Simulation summary

Crystal; Symmetry; System; Method; Remark; Result
Ti5Se8; C2/m; -; r2SCAN; -; density of states within about 0.4 eV of the Fermi energy 0.656 states/eV per atom
InGa6As6Sb; Cm; neutral vacancy on the Ga sublattice (V_Ga) (site 3 of 6), pure-element reservoirs, 42-atom supercell; PBEsol; doubtful; formation enthalpy 3.15 eV